DFT results

[r2SCAN meta-GGA] rhombohedral Y2MgHfO6 (space group R3): electrons per atom (filled shells, Y 4d) = 1.2, band centre from the valence band top (filled shells, Y 4d) = -2.17 eV, electrons per atom (filled shells, Hf 5d) = 1.7, band centre from the valence band top (filled shells, Hf 5d) = -2.57 eV, electrons per atom (filled shells, O 2p) = 5.0, band centre from the valence band top (filled shells, O 2p) = -1.53 eV